Calculated properties

We ran r2SCAN+rVV10 on one H2 molecule in amorphous Ta2O5 network (lowest-energy site in one cell, centered 2.66 Å from the nearest atom of the pristine glass, shortest contact H–O 2.41 Å) (remark: not checked against measurements; a learned potential made the glass) and found that its solution energy (from the free gas, negative if bound) is -0.14 eV and its zero-point correction to the solution energy is 0.09 eV.

When a single Na impurity atom in a bond-switched amorphous SiO2 network at ordinary density (net charge +1, Fermi energy at midgap, cell average over ground-state sites) is calculated with DFT (r2SCAN) (remark: not checked against measurements; the glass is a bond-switching model), the solution energy (against bulk Na) is -1.81 eV and the solution energy (against a free Na atom) is -2.89 eV.

We ran RPBE on r2SCAN geometries on amorphous Zr61Ni39 with one added Cu atom (largest-void insertion with ionic relaxation, mean of the per-site values) (remark: not checked against measurements; a learned potential made the glass) and found that its solution energy (against bulk Cu) is 0.14 eV.

We ran r2SCAN+rVV10 on rescaled r2SCAN geometries on P bound to the Ru vacancy in RuAl (space group Pm-3m, no. 221) (P coordinated by 7 Ru and 4 Al, one Al displaced from its site onto the Ru sublattice, vacancy formation energy included, P referenced to P2 gas and removed Ru to elemental Ru) (remark: not checked against measurements) and found that its solution energy (without zero-point energy) is -1.38 eV and its solution energy (with zero-point energy from r2SCAN) is -1.36 eV.

We ran optB86b-vdW on r2SCAN geometries on Fe_Cu in CuAl2 (space group I4/mcm, no. 140) (rich limits from the elemental reference phases or the onset of spontaneous vacancy formation, neglecting secondary compound phases) (remark: not checked against measurements) and found that its solution energy (Cu-rich, Fe from bulk Fe) is -0.25 eV and its solution energy (Al-rich, Fe from bulk Fe) is -0.73 eV.

When an extra Bi atom in amorphous Si3N4 (charge +3, Fermi level at mid-gap, mean over cells' lowest sites) is calculated with DFT (r2SCAN) (remark: not checked against measurements; a learned potential made the glass; the guest binds to a flaw of the glass in some cells), the solution energy (against bulk Bi) is 5.07 eV and the solution energy (against a free Bi atom) is 2.79 eV.

When one NH3 molecule in SiO2 (amorphous, low density) (lowest-energy site in one cell, centered 2.39 Å from the nearest atom of the pristine glass, shortest contact N–Si 1.98 Å) is calculated with r2SCAN+rVV10 (remark: not checked against measurements; the glass is a bond-switching model), the solution energy (from the free gas, negative if bound) is -0.82 eV and the zero-point correction to the solution energy is 0.17 eV.

We ran HSE06 on r2SCAN geometries on an added aluminum atom in amorphous SiOₓ at x = 1.5 (net charge +3, Fermi energy at midgap, cell average over ground-state sites) (remark: not checked against measurements; the glass is a bond-switching model) and found that its solution energy (against a free Al atom) is 2.21 eV.

When F_i in RuSi (space group Pm-3m, no. 221) (F dissolved from F2 gas into its most stable position, adjacent to 1 Si, with off-site displacement of host Si) is calculated with PBEsol on rescaled r2SCAN geometries (remark: not checked against measurements), the solution energy (without zero-point energy) is 2.63 eV and the solution energy (with zero-point energy from r2SCAN) is 2.68 eV.

We ran RPBE on rescaled r2SCAN geometries on O bound to the Ni vacancy in Ni3Al (space group Pm-3m, no. 221) (oxygen uptake from gaseous O2 at a site bordered by 4 Ni, counting the cost of creating the vacancy by moving one Ni to its elemental phase) (remark: not checked against measurements; run without spin, though r2SCAN would give the crystal moments) and found that its solution energy (without zero-point energy) is 0.38 eV and its solution energy (with zero-point energy from r2SCAN) is 0.40 eV.

We ran RPBE on r2SCAN geometries on Co_i in NbB2 (space group P6/mmm, no. 191) (remark: not checked against measurements; it pushes an atom of B off its site) and found that its solution energy (against bulk Co) is 4.40 eV.

When one Kr atom in amorphous HfSiO4 network (lowest-energy site in one cell, centered 2.97 Å from the nearest atom of the pristine glass, shortest contact Kr–O 3.08 Å) is calculated with PBE0-D3(BJ) on r2SCAN+rVV10 geometries (remark: not checked against measurements; a learned potential made the glass), the solution energy (from the free gas, negative if bound) is -0.19 eV.

We ran DFT (r2SCAN) on Ru_i in TaC (space group Fm-3m, no. 225) (remark: not checked against measurements) and found that its solution energy (against bulk Ru) is 8.91 eV.

We ran r2SCAN+rVV10 on r2SCAN geometries on an extra Cu atom in borophosphosilicate glass with three B and two P to 14 Si (charge +2, Fermi level at mid-gap, mean over cells' lowest sites) (remark: not checked against measurements; the glass is a bond-switching model) and found that its solution energy (against bulk Cu) is 3.78 eV and its solution energy (against a free Cu atom) is -0.35 eV.

We ran PBEsol on r2SCAN geometries on an extra barium atom in CH2-bridged organosilicate glass (SiCOH) with a CH2 bridge fraction of 0.25 (q = 0, average of the lowest-energy sites of the cells) (remark: not checked against measurements; the glass is a bond-switching model) and found that its solution energy (against bulk Ba) is -0.10 eV and its solution energy (against a free Ba atom) is -2.21 eV.

When one Ar atom in hydrogenated amorphous silicon carbon nitride (SiCN:H) with 21 at.% H (model composition Si46N32C26H28) (lowest-energy site in one cell, centered 2.22 Å from the nearest atom of the pristine glass, shortest contact Ar–H 2.26 Å) is calculated with r2SCAN on r2SCAN+rVV10 geometries (remark: not checked against measurements; the glass is a bond-switching model), the solution energy (from the free gas, negative if bound) is 0.37 eV.

When one Ar atom in amorphous Nb2O5 network (lowest-energy site in one cell, centered 2.98 Å from the nearest atom of the pristine glass, shortest contact Ar–O 3.15 Å) is calculated with r2SCAN+rVV10 (remark: not checked against measurements; a learned potential made the glass; bonds of the glass change), the solution energy (from the free gas, negative if bound) is -0.29 eV and the zero-point correction to the solution energy is 0.01 eV.

We ran DFT (r2SCAN) on amorphous Al2O3 with one added Ga atom (net charge +3, Fermi energy at midgap, cell average over ground-state sites) (remark: not checked against measurements; a learned potential made the glass) and found that its solution energy (against bulk Ga) is 1.62 eV and its solution energy (against a free Ga atom) is -1.21 eV.

We ran PBEsol on r2SCAN geometries on an extra ruthenium atom in CH2-bridged organosilicate glass (SiCOH) with a CH2 bridge fraction of 0.25 (net charge +1, Fermi energy at midgap, cell average over ground-state sites) (remark: not checked against measurements; the glass is a bond-switching model) and found that its solution energy (against bulk Ru) is 6.34 eV and its solution energy (against a free Ru atom) is -1.43 eV.

When an extra strontium atom in CH2-bridged organosilicate glass (SiCOH) with a CH2 bridge fraction of 0.25 (q = 0, average of the lowest-energy sites of the cells) is calculated with r2SCAN+rVV10 on r2SCAN geometries (remark: not checked against measurements; the glass is a bond-switching model), the solution energy (against bulk Sr) is -0.21 eV and the solution energy (against a free Sr atom) is -2.19 eV.

When Ru_i in TiAlN2 (space group I41/amd, no. 141) (chemically ordered alloy) is calculated with optB86b-vdW on r2SCAN geometries (remark: not checked against measurements), the solution energy (against bulk Ru) is 8.97 eV.

We ran r2SCAN+rVV10 on rescaled r2SCAN geometries on H bound to the N vacancy in Ti2AlN (space group P63/mmc, no. 194) (N vacancy creation plus H insertion beside 6 Ti, chemical potentials set by H2 gas and pure nitrogen) (remark: not checked against measurements) and found that its solution energy (without zero-point energy) is 4.21 eV and its solution energy (with zero-point energy from r2SCAN) is 4.23 eV.

When Zn_Sc in Al3Sc (space group Pm-3m, no. 221) is calculated with RPBE on r2SCAN geometries (remark: not checked against measurements), the solution energy (against bulk Zn and bulk Sc) is 2.50 eV.

We ran r2SCAN+rVV10 on r2SCAN geometries on amorphous MgSiO3 with one added Ru atom (q = 0, average of the lowest-energy sites of the cells) (remark: not checked against measurements; a learned potential made the glass; the glass settled further in some cells) and found that its solution energy (against bulk Ru) is 4.21 eV and its solution energy (against a free Ru atom) is -2.46 eV.